Compound  System  Theory  Remark  Energy of the final state relative to the neutral passivated site alone and H2O in the gas [eV]
near-interface Si dangling bond backed by three Si, HfO2 on Si(001)  0.6 Å into the Si from interface 1, the upper (001) face of Si against HfO2, total charge 0, reaction: Si-F + H2O → Si-OH + HF  HISS  one path at one site in one model; the bonds that change differ from those named; an end point may not be fully relaxed; the path dips below its end; not checked against measurements  0.45